Calculated properties

When benzotriazole adsorbed on Si(100)-(2×1), with one Cl on each dimer atom (coverage 0.85 per nm², intact) is calculated with r2SCAN+rVV10, the minimum non-bonding separation of adsorbate C from surface Cl is 3.38 Å.